Computed values

rhombohedral Mn3Cu2O5 (R-3m, #166) was studied in MACE-MPA-0 (machine-learned potential), where its lowest q = 0 optical phonon frequency ν_opt (minus sign if imaginary) equals -106.9 cm^-1.
Within DFT-PBE, orthorhombic TiMo2CrB4 (Amm2, #38) is found to have a volume of 9.9 Å^3/atom.
Within DFT-PBEsol, orthorhombic TiWO5 (Pmn2_1, #31) (P = 6 GPa) is found to have an a-axis length of 3.763 angstrom, a b of 3.800 angstrom, a c-axis length of 12.39 angstrom, a mass per unit volume of 5.842 g/cm^3 and a mean nearest-neighbor separation of 1.809 angstrom.
Within DFT-PBEsol, hexagonal V2NbN3 (P-6, #174) is found to have a volume of 9.9 Å^3/atom.